Simulation summary

We ran ωB97M-V//r²SCAN+rVV10 with a CCSD(T) cluster correction on the reaction GeH4(g) → GeH3* + H* (dissociative adsorption) at the two atoms of one dimer (bare Ge and bare Ge) on otherwise H-covered Si(001)-2×1 (2.36 nm² cell) (remark: not checked against measurements) and found that its adsorption energy before reaction (negative if bound) is -0.31 eV and its energy of the product relative to the separated reactants is -2.04 eV.

When the reaction GeH4(g) + H* → GeH3* + H2(g) (exchange with a surface group; the molecule's Ge atom gives one of its own H atoms to the leaving group, and takes the surface's) at a surface Si atom on H/Si(001)-(2×1) with ε∥ = −1.5% (2.29 nm² cell) is calculated with HSE06-D3(BJ)//r²SCAN+rVV10 (remark: not checked against measurements), the adsorption energy before reaction (negative if bound) is -0.28 eV, the net reaction energy including product desorption, from separated reactants to separated products is -0.41 eV, the reaction energy from separated reactants to adsorbed products, before desorption is -0.46 eV and the E_des of the gaseous product is 0.05 eV.

When the reaction SiH2Cl2(g) + H* → SiH2Cl* + HCl(g) (exchange with a surface group; the two bonds swap partners) at a surface Ge atom on hydrogen-terminated Ge(001)-2×1 surface (2.56 nm² cell) is calculated with rev-vdW-DF2//r²SCAN+rVV10 (remark: not checked against measurements), the adsorption energy before reaction (negative if bound) is -0.25 eV, the net reaction energy including product desorption, from separated reactants to separated products is 0.45 eV, the reaction energy from separated reactants to adsorbed products, before desorption is 0.26 eV and the E_des of the gaseous product is 0.19 eV.

When the etch step (*O)Si(OH)3 + H2O(g) → *OH + Si(OH)4(g) (H2O breaking the last Si-O back bond, with a neighbouring group of the surface as the proton's relay; once the site has reacted with 2 H2O) on amorphous SiO2 with a surface OH concentration of 4.1 × 10¹⁴ cm⁻² (at the Si that starts bonded to O at 1.62, O at 1.63, O at 1.63 and O at 1.63 Å, whose 1.63 Å bond breaks, 1.45 nm² cell) is calculated with HSE06-D3(BJ)//r²SCAN+rVV10 with a CCSD(T) cluster correction (remark: not checked against measurements; one patch of a glass that a learned potential made; one site of one small amorphous model; the surface is metastable, as it has a lower form), the reactant adsorption energy (negative if bound) is -0.68 eV, the reaction energy ΔE_r (free reactants → free products) is 0.81 eV, the reaction energy from separated reactants to adsorbed products is -0.09 eV and the desorption energy of the gas-phase product is 0.90 eV.